{"formula": "TlIBr", "sg": "Pnna", "xc": "r²SCAN+rVV10", "computed band gap [eV]": 1.37}
{"formula": "orthorhombic HfSc2O5", "sg": "Cmcm, No. 63", "xc": "r²SCAN, of the electrons alone, at long wavelengths", "birefringence": 0.039, "refractive index": 1.970}
{"formula": "orthorhombic Cu2SiSeS2", "sg": "Imm2, No. 44", "xc": "DFT (r2SCAN)", "lattice thermal conductivity in its best direction at 300 K by the Boltzmann equation in r2SCAN [W/(m K)]": 6.16}
{"formula": "stannite Cu2ZnGeS4", "sg": "I-42m", "case": "(001) surface", "xc": "DFT (r2SCAN)", "remark": "may be polar", "surface energy [J/m2]": 1.30}
{"formula": "hexagonal AlNb4C3", "sg": "P6_3/mmc, No. 194", "xc": "DFT (r2SCAN)", "phonon-limited resistivity at 300 K along the best direction in r2SCAN, with any correction for spin-orbit coupling [μΩ cm]": 34.02}
{"formula": "alpha-Al2O3", "sg": "R-3c", "xc": "AMSET (on r²SCAN's bands)", "mobility of holes in the photodiode [cm²/(V s)]": 18.7}
{"formula": "tetragonal AuRe2Hf3(001) surface", "sg": "P4/mmm, No. 123", "xc": "DFT (r2SCAN)", "surface energy [J/m2]": 1.63}
{"formula": "triclinic Ta4InBi3O16", "sg": "P1, No. 1", "xc": "MPB, on r²SCAN with the gap of HSE06", "least pitch of two waveguides at 450 nm [nm]": 572}
{"formula": "monoclinic Co2Fe8Ge", "sg": "C2/m, No. 12", "xc": "DFT (r2SCAN)", "magnetic moment [μB/atom]": 2.27}
{"formula": "orthorhombic Ga6Ba5O14", "sg": "Cmc2_1, No. 36", "xc": "DD-RSH-CAM with spin-orbit coupling", "computed band gap [eV]": 6.33}
{"formula": "trigonal Ac2O3", "sg": "P-3m1, No. 164", "xc": "hybrid DFT (HSE06)", "computed band gap [eV]": 4.94}
{"formula": "rhombohedral Ca3SiN3(2-1-13) surface", "sg": "R-3, No. 148", "xc": "DFT (r2SCAN)", "remark": "perhaps lowered by a distortion", "surface energy [J/m2]": 1.08}